Computed values

electron-induced dipolar dissociation of gaseous ZnH(NH₂) into ZnH⁺ and NH₂⁻ / r²SCAN-D4//ωB97X-D3(BJ) (remark: not checked against measurements) / thermochemical reaction threshold ΔE(0 K): 11.01 eV
NH₂⁺ + Ru(NH₂)₂ + 2e⁻ fragmentation channel of gas-phase Ru(NH₂)₃ under electron impact / PBE0-D3(BJ)//ωB97X-D3(BJ) (remark: not checked against measurements; a ground state's spin is unsure) / thermochemical reaction threshold ΔE(0 K): 14.38 eV